DFT results

At the B2GP-PLYP-D3(BJ)//ωB97X-D3(BJ) level, the gas-phase dissociative electron attachment e⁻ + TaCl4(NHMe) → TaCl3(NHMe)⁻ + Cl (remark: not checked against measurements; a ground state's spin is unsure) shows a 0 K thermochemical threshold energy of 2.76 eV.
According to CCSD(T)//ωB97X-D3(BJ), the gas-phase dissociative ionization e⁻ + Te(SH) → Te⁺ + SH + 2 e⁻ (remark: not checked against measurements) has a 0 K thermochemical threshold energy of 11.04 eV.